{"compound": "monoclinic Ga₂O₃", "system": "As incorporated on the O sublattice (As_O), O site with 3 Ga ligands, mean bond length 1.91 Å, net spin moment 1 μB when the charge is 0 and 0 μB when it is -1", "method": "hybrid DFT (HSE06)", "remark": "one charge is never the lowest (negative U); such barriers missed their lab check, and real ones can be far lower", "classical capture barrier from the configuration-coordinate curves (electron capture at charge 0) [eV]": 0.01, "Marcus capture barrier (electron capture at charge 0) [eV]": 0.01}